According to PET-MAD-S 1.6 (machine-learned potential), Cd₃HgSe₂Te₂ (#38) has a polycrystalline shear modulus in the Voigt-Reuss-Hill approximation of 12.99 GPa, a Young's modulus (Voigt–Reuss–Hill average) of 35.33 GPa, a ν_VRH of 0.360, a polycrystalline P-wave velocity of 3.109 km/s, a polycrystalline transverse sound velocity of 1.455 km/s and a Debye characteristic temperature from elastic data of 153.3 K.
At the SevenNet-0 (machine-learned potential) level, Ta2CoIr3 (R-3m) shows a polycrystalline shear modulus in the Voigt-Reuss-Hill approximation of 60.83 GPa, a Young's modulus (Voigt–Reuss–Hill average) of 170.2 GPa, a C11 of 365.5 GPa, a C12 of 241.2 GPa, a C13 of 228.8 GPa and a C33 of 414.2 GPa.